Crystal & Functional & Electron–nuclear dipolar coupling b for the ¹³C nucleus at C1 [MHz] \\
\hline
3C-SiC:VV⁰ [side: Ge, strain (%): (−0.5, +1.4, −1)] & r2SCAN hyperfine tensor & 22.9 \\